MgO2Zn in R-3m, Mg monovacancy (VMg) by r2SCAN with HSE06 band edges -> zero phonon line (electron capture at charge -1) 3.10 eV, relaxation energy (electron capture at charge -1) 0.83 eV, mean phonon energy (electron capture at charge -1) 67 meV, lower bound on the Huang Rhys factor (electron capture at charge -1) 12.5, classical barrier to nonradiative capture (electron capture at charge -1) 1.55 eV, emission peak if radiative (electron capture at charge -1) 2.27 eV
CaHf4O12Sr3 in Pm, Li dopant on a Sr site (LiSr), on the 1a site, fractional coordinates 0.48, 0, 0.51 by r2SCAN with HSE06 band edges -> zero phonon line (electron capture at charge 0) 5.05 eV, relaxation energy (electron capture at charge 0) 1.11 eV, mean phonon energy (electron capture at charge 0) 48 meV, lower bound on the Huang Rhys factor (electron capture at charge 0) 23.0, classical barrier to nonradiative capture (electron capture at charge 0) 3.49 eV, emission peak if radiative (electron capture at charge 0) 3.94 eV